{"compound": "akimotoite (magnesium metasilicate)", "space_group": "R3̄, #148", "system": "selenium substituting for magnesium (Se_Mg), site fraction 1/14", "method": "GGA-PBEsol", "substitutional energy [eV]": 8.2}
{"compound": "Ti4Al3", "space_group": "P63/m", "system": "(0001) surface, 11.2 Å film", "method": "PET-MAD-S 1.6 (machine-learned potential)", "E_surf [J m-2]": 1.8}
{"compound": "Ti-Ir-Zn-Ga compound TiIrZnGa", "space_group": "F4̄3m, #216", "system": "(110) face, 12.9-Å-thick slab", "method": "MACE-MPA-0 (machine-learned potential)", "E_surf [J m-2]": 1.2}
{"compound": "V-Ni compound VNi", "space_group": "P4/nmm, #129", "system": "neutral nickel vacancy defect (Va_Ni), 32-atom simulation cell", "method": "r2SCAN+rVV10", "DOS near EF (about ±0.4 eV) [states/eV per atom]": 0.880}